First-principles data

## In2ZrSe3 (indium zirconium selenide) in P21/m, -1.2% (010) biaxial strain
r²SCAN+rVV10 results
cell volume per atom: 26.6 A^3/atom